{"compound": "Ti₂Ni", "space_group": "I4/mmm", "system": "+1.2% biaxial strain in the (001) plane", "method": "HISS", "lowest optical phonon at the zone centre (negative if imaginary) [cm⁻¹]": 167.3}
{"compound": "CdZr3N", "space_group": "Pmmm", "method": "r2SCAN+rVV10", "density of states within about 0.2 eV of the Fermi level [states/eV per atom]": 0.564}
{"compound": "Ta₂Ti₃CN₄", "space_group": "P3m1", "method": "PBEsol", "formation energy [eV/atom]": -1.21}
{"compound": "InGa₃NP₂As", "space_group": "Pmm2", "method": "r²SCAN", "volume [Å³/atom]": 19.5}
{"compound": "TiRu₄Pt", "space_group": "F-43m", "system": "on the lattice of TiCo4Pt", "method": "PBEsol", "calculated band gap [eV]": 0.00}
{"compound": "Cd₄Co", "space_group": "I4/m", "system": "+2.25% biaxial strain in the (001) plane", "method": "PBEsol", "strain normal to the (001) plane [%]": -1.812}
{"compound": "In3AlP3As", "space_group": "Cm", "method": "MACE-MPA-0 (machine-learned potential)", "volume [Å³/atom]": 25.6}
{"compound": "PtZn₃", "space_group": "P6₃/mmc", "method": "OFR2", "formation energy [eV/atom]": -0.36}